First-principles data

Formula, Case, Functional, Remark, Result
amorphous HfO2 with 6.7 OH per nm², "tetrakis(dimethylamido)hafnium adsorbed on a full inhibitor layer of dichlorodimethylsilane (bound by SiMe2Cl2 + H* → SiC2H6Cl* + HCl; 3.3 per nm²), less one molecule per cell,, 1.19 nm² cell", transition-state theory on HSE06-D3(BJ)//r2SCAN+rVV10, not checked against measurements; one patch of a glass that a learned potential made; with estimated vibrations, Arrhenius activation energy of molecular desorption (250 °C) 0.76 eV; log10 of the rate constant of molecular desorption in s⁻¹ (150 °C) 10.0; log10 of the rate constant of molecular desorption in s⁻¹ (250 °C) 11.8; log10 of the rate constant of molecular desorption in s⁻¹ (350 °C) 12.9
"TiN(111), with a full layer of O in the places of the next N, and H on one O in three", "dicarbonyl(cyclopentadienyl)cobalt adsorbed, 0.93 nm² cell", transition-state theory on rev-vdW-DF2//r2SCAN+rVV10, not checked against measurements, Arrhenius activation energy of molecular desorption (250 °C) 0.72 eV; log10 of the rate constant of molecular desorption in s⁻¹ (150 °C) 9.1; log10 of the rate constant of molecular desorption in s⁻¹ (250 °C) 10.7; log10 of the rate constant of molecular desorption in s⁻¹ (350 °C) 11.8; log10 of the rate constant of molecular desorption in s⁻¹ (450 °C) 12.6
W(110) (clean surface), "MoCl5 adsorbed on a full inhibitor layer of pinacolborane (bound by HBpin → BC6H12O2* + ½ H2; 2.7 per nm²), less one molecule per cell,, 1.48 nm² of surface per supercell", transition-state theory on r2SCAN+rVV10, not checked against measurements; with estimated vibrations, Arrhenius activation energy of molecular desorption (400 °C) 6.58 eV; log10 of the prefactor of molecular desorption in s⁻¹ (400 °C) 18.7; log10 of the rate constant of molecular desorption in s⁻¹ (250 °C) -44.7; log10 of the rate constant of molecular desorption in s⁻¹ (400 °C) -30.6; log10 of the rate constant of molecular desorption in s⁻¹ (550 °C) -21.6
a-SiO2 (4.1 OH/nm²), "H2O adsorbed on a full inhibitor layer of butyltrihydroxysilane (bound by Si(nBu)(OH)3 + H* → SiC4H11O2* + H2O; 2.8 per nm²), 1.45 nm² of surface per supercell", transition-state theory on optB88-vdW//r2SCAN+rVV10, r2SCAN+rVV10 missed its lab check on layers' densities and losses; one patch of a glass that a learned potential made; the slab has a lower form, Arrhenius activation energy of molecular desorption (250 °C) 0.78 eV; log10 of the rate constant of molecular desorption in s⁻¹ (150 °C) 6.7; log10 of the rate constant of molecular desorption in s⁻¹ (250 °C) 8.5; log10 of the rate constant of molecular desorption in s⁻¹ (350 °C) 9.7; log10 of the rate constant of molecular desorption in s⁻¹ (450 °C) 10.5